compound & system & method & remark & ¹⁷O NMR quadrupolar coupling parameter C_Q [MHz] \\
\hline
amorphous InGaZnO4 of low density (5.53 g/cm³) & O atom (bonded to 2 Ga and 2 Zn; to 1 In, 2 Ga and 2 Zn without the defect; 3.87 Å from the defect) at an O vacancy (charge 0; the missing O was bonded to 3 In; nearest metals In at 1.8 Å, In at 2.3 Å, In at 2.3 Å, Ga at 3.6 Å and Zn at 3.6 Å) & LAK on r2SCAN geometries & such values missed their lab check; a learned potential made the glass & 3.06 \\